First-principles data

With revPBE, we obtain for GaAlN2 (P3m1, No. 156) (P3m1 ordering, 50% unlike pairs) an energy per atom referenced to the P3m1-ordered phase with 33% unlike pairs of 0.108 meV/atom. With DFT-PBEsol, we obtain for MgZnO2 (P3m1, No. 156) (P3m1 ordering, 50% unlike pairs) an energy per atom referenced to the P3m1-ordered phase with 33% unlike pairs of -2.911 meV/atom.